formula; space group; case; method; remark; result
lanthanum copper silicide LaCuSi; P-6m2, hexagonal; lattice fixed to that of LaZnSi; r2SCAN; doubtful: the cells may be in different spin or electronic states, so their differences needn't come from the stated change; "ρλ figure of merit for basal-plane transport 21.26 10⁻¹⁶ Ω m²; ρλ figure of merit for c-axis transport 32.04 10⁻¹⁶ Ω m²"
V-Cu-Al compound V2CuAl; P4/mmm, tetragonal; -; PBEsol; -; "ρλ figure of merit for basal-plane transport 6.496 10⁻¹⁶ Ω m²; ρλ figure of merit for c-axis transport 18.62 10⁻¹⁶ Ω m²"
V-Ag compound VAg2; P6/mmm, hexagonal; -; r2SCAN; "not the ground state; doubtful"; "ρλ figure of merit for basal-plane transport 39.73 10⁻¹⁶ Ω m²; ρλ figure of merit for c-axis transport 10.14 10⁻¹⁶ Ω m²"
SrPtSb; P-6m2; -; PBEsol; -; "ρλ figure of merit for basal-plane transport 13.73 10⁻¹⁶ Ω m²; ρλ figure of merit for c-axis transport 24.00 10⁻¹⁶ Ω m²"
Ba-Y-Zn compound BaYZn; P4/mmm, tetragonal; -; PBEsol; -; "ρλ figure of merit for basal-plane transport 14.90 10⁻¹⁶ Ω m²; ρλ figure of merit for c-axis transport 35.46 10⁻¹⁶ Ω m²; polycrystalline Poisson's ratio ν (Hill average) 0.234; aggregate compressional wave velocity V_P 3.269 km s⁻¹; polycrystalline transverse sound velocity 1.927 km s⁻¹; Debye temperature from elastic constants 201.9 K"
zirconium tantalum carbide ZrTaC2; R-3m, rhombohedral; -; r2SCAN; -; "ρλ figure of merit for basal-plane transport 10.94 10⁻¹⁶ Ω m²; ρλ figure of merit for c-axis transport 9.817 10⁻¹⁶ Ω m²"
MgLa3Y2; P4/mmm; -; r2SCAN; doubtful: it relaxed to a cell whose proportions differ from the given one's by over 8%; "ρλ figure of merit for basal-plane transport 12.77 10⁻¹⁶ Ω m²; ρλ figure of merit for c-axis transport 28.14 10⁻¹⁶ Ω m²; polycrystalline Poisson's ratio ν (Hill average) 0.304; aggregate compressional wave velocity V_P 3.204 km s⁻¹; polycrystalline transverse sound velocity 1.698 km s⁻¹; Debye temperature from elastic constants 173.9 K"
Ta2CN; P3m1; -; PBEsol; -; "ρλ figure of merit for basal-plane transport 13.05 10⁻¹⁶ Ω m²; ρλ figure of merit for c-axis transport 8.501 10⁻¹⁶ Ω m²"
titanium hafnium antimonide Ti2HfSb; P4/mmm, tetragonal; lattice fixed to that of Ti2NbSb; PBEsol; -; "ρλ figure of merit for basal-plane transport 11.69 10⁻¹⁶ Ω m²; ρλ figure of merit for c-axis transport 11.89 10⁻¹⁶ Ω m²"
Ba-La compound BaLa; P-3m1, trigonal; -; PBEsol; -; "ρλ figure of merit for basal-plane transport 16.27 10⁻¹⁶ Ω m²; ρλ figure of merit for c-axis transport 13.56 10⁻¹⁶ Ω m²; polycrystalline Poisson's ratio ν (Hill average) 0.286; aggregate compressional wave velocity V_P 2.205 km s⁻¹; polycrystalline transverse sound velocity 1.206 km s⁻¹; Debye temperature from elastic constants 113.7 K"
HfZrCdAg; P4mm; -; GAM; -; "ρλ figure of merit for basal-plane transport 18.12 10⁻¹⁶ Ω m²; ρλ figure of merit for c-axis transport 18.27 10⁻¹⁶ Ω m²"
Ag-Ga compound AgGa; R-3m, rhombohedral; -; PBEsol; -; "ρλ figure of merit for basal-plane transport 6.497 10⁻¹⁶ Ω m²; ρλ figure of merit for c-axis transport 10.56 10⁻¹⁶ Ω m²"
Ti-Co-Al compound TiCoAl; I4mm, tetragonal; -; r²SCAN+rVV10; -; "ρλ figure of merit for basal-plane transport 12.38 10⁻¹⁶ Ω m²; ρλ figure of merit for c-axis transport 14.44 10⁻¹⁶ Ω m²"
ScRuZn2; I4/mmm; on the lattice of YRuZn2; PBEsol; -; "ρλ figure of merit for basal-plane transport 11.12 10⁻¹⁶ Ω m²; ρλ figure of merit for c-axis transport 16.82 10⁻¹⁶ Ω m²"
Zr-Pt-Ga compound Zr4PtGa; I422, tetragonal; -; PBEsol; -; "ρλ figure of merit for basal-plane transport 25.85 10⁻¹⁶ Ω m²; ρλ figure of merit for c-axis transport 11.42 10⁻¹⁶ Ω m²; polycrystalline Poisson's ratio ν (Hill average) 0.406; aggregate compressional wave velocity V_P 4.349 km s⁻¹; polycrystalline transverse sound velocity 1.727 km s⁻¹; Debye temperature from elastic constants 215.9 K"
LaAl2SiSn; P3m1; -; PBEsol; -; "ρλ figure of merit for basal-plane transport 14.02 10⁻¹⁶ Ω m²; polycrystalline Poisson's ratio ν (Hill average) 0.326; aggregate compressional wave velocity V_P 4.644 km s⁻¹; polycrystalline transverse sound velocity 2.360 km s⁻¹; Debye temperature from elastic constants 273.7 K"
rock-salt ZrN; Fm-3m, cubic; under uniaxial strain of +1.5% in the [111] direction; PBEsol; -; "ρλ figure of merit for basal-plane transport 6.757 10⁻¹⁶ Ω m²; ρλ figure of merit for c-axis transport 6.621 10⁻¹⁶ Ω m²; elastic strain energy 2.660 meV per atom; uniaxial tensile stress (negative in compression) 4.853 GPa"
Sc-Rh compound Sc3Rh2; P-3m1, trigonal; -; PBEsol; -; "ρλ figure of merit for basal-plane transport 17.86 10⁻¹⁶ Ω m²; ρλ figure of merit for c-axis transport 9.646 10⁻¹⁶ Ω m²; polycrystalline Poisson's ratio ν (Hill average) 0.363; aggregate compressional wave velocity V_P 5.103 km s⁻¹; polycrystalline transverse sound velocity 2.368 km s⁻¹; Debye temperature from elastic constants 297.5 K"
La-Au-Ag-Al compound LaAu2AgAl2; P-3m1, trigonal; -; PBEsol; -; "ρλ figure of merit for basal-plane transport 10.89 10⁻¹⁶ Ω m²; ρλ figure of merit for c-axis transport 21.16 10⁻¹⁶ Ω m²; polycrystalline Poisson's ratio ν (Hill average) 0.315; aggregate compressional wave velocity V_P 4.023 km s⁻¹; polycrystalline transverse sound velocity 2.090 km s⁻¹; Debye temperature from elastic constants 256.7 K"
zirconium arsenide ZrAs; R3m, rhombohedral; -; r2SCAN; -; "ρλ figure of merit for basal-plane transport 46.50 10⁻¹⁶ Ω m²; ρλ figure of merit for c-axis transport 87.97 10⁻¹⁶ Ω m²"
Pd-Au compound Pd2Au; I4/mmm, tetragonal; -; PBEsol; -; "ρλ figure of merit for basal-plane transport 6.907 10⁻¹⁶ Ω m²; ρλ figure of merit for c-axis transport 7.713 10⁻¹⁶ Ω m²"
Cu3Si; P4/mmm; -; PBEsol; -; "ρλ figure of merit for basal-plane transport 7.957 10⁻¹⁶ Ω m²; ρλ figure of merit for c-axis transport 11.34 10⁻¹⁶ Ω m²"
La2Ag2SiAl; P3m1, trigonal; -; PBEsol; -; "ρλ figure of merit for basal-plane transport 18.46 10⁻¹⁶ Ω m²; ρλ figure of merit for c-axis transport 27.10 10⁻¹⁶ Ω m²; polycrystalline Poisson's ratio ν (Hill average) 0.320; aggregate compressional wave velocity V_P 4.148 km s⁻¹; polycrystalline transverse sound velocity 2.134 km s⁻¹; Debye temperature from elastic constants 248.1 K"
CaF2-type NiSi2; -; (001) in-plane biaxial strain of +2%; PBEsol; -; "ρλ figure of merit for basal-plane transport 12.34 10⁻¹⁶ Ω m²; ρλ figure of merit for c-axis transport 14.57 10⁻¹⁶ Ω m²; elastic strain energy 4.682 meV per atom; mean in-plane normal stress in the tension-positive convention 2.744 GPa"
W-V-Pd compound WVPd4; P4/mmm, tetragonal; -; PBEsol; -; "ρλ figure of merit for basal-plane transport 5.991 10⁻¹⁶ Ω m²; ρλ figure of merit for c-axis transport 12.71 10⁻¹⁶ Ω m²; polycrystalline Poisson's ratio ν (Hill average) 0.316; aggregate compressional wave velocity V_P 5.254 km s⁻¹; polycrystalline transverse sound velocity 2.726 km s⁻¹; Debye temperature from elastic constants 373.8 K"
Ag; -; +1.6% uniaxial deformation along [111], cell otherwise fixed; r2SCAN; -; "ρλ figure of merit for basal-plane transport 8.543 10⁻¹⁶ Ω m²; ρλ figure of merit for c-axis transport 8.681 10⁻¹⁶ Ω m²; elastic strain energy 2.002 meV per atom; uniaxial tensile stress (negative in compression) 2.469 GPa"
zinc scandium selenide ZnScSe2; R-3m, rhombohedral; -; r2SCAN; -; "ρλ figure of merit for basal-plane transport 26.85 10⁻¹⁶ Ω m²; ρλ figure of merit for c-axis transport 15.81 10⁻¹⁶ Ω m²"
InBSb2; P-4m2; +1.6% uniaxial strain along [001], other dimensions held; PBEsol; -; "ρλ figure of merit for basal-plane transport 80.33 10⁻¹⁶ Ω m²; ρλ figure of merit for c-axis transport 95.94 10⁻¹⁶ Ω m²; elastic strain energy 2.148 meV per atom; uniaxial tensile stress (negative in compression) 1.655 GPa"
strontium lanthanum selenide SrLa2Se3; P-3m1, trigonal; -; PBEsol; doubtful; ρλ figure of merit for basal-plane transport 20.26 10⁻¹⁶ Ω m²
lutetium lanthanum oxide LuLaO2; R-3m, rhombohedral; -; PBEsol; -; "ρλ figure of merit for basal-plane transport 16.99 10⁻¹⁶ Ω m²; ρλ figure of merit for c-axis transport 52.27 10⁻¹⁶ Ω m²; polycrystalline Poisson's ratio ν (Hill average) 0.213; aggregate compressional wave velocity V_P 5.219 km s⁻¹; polycrystalline transverse sound velocity 3.153 km s⁻¹; Debye temperature from elastic constants 425.4 K"
Ti3Zn; I4/mmm; -; PBEsol; -; "ρλ figure of merit for basal-plane transport 15.87 10⁻¹⁶ Ω m²; ρλ figure of merit for c-axis transport 21.20 10⁻¹⁶ Ω m²"
tungsten phosphide WP; I41md, tetragonal; -; PBEsol; -; "ρλ figure of merit for basal-plane transport 10.76 10⁻¹⁶ Ω m²; ρλ figure of merit for c-axis transport 9.210 10⁻¹⁶ Ω m²"